DFT (r2SCAN) gives the (010) Cu1 P4 surface (space group P21/c) (4.8 Å film) a calculated bandgap of 0.00 eV.

hybrid DFT (HSE06) predicts that a Si-for-Ga substitution in Ga1 La1 (space group C2/c) (1 in 14) has a near-Fermi-level density of states (DOS, window half-width ≈ 0.4 eV) of 0.697 states/eV per atom.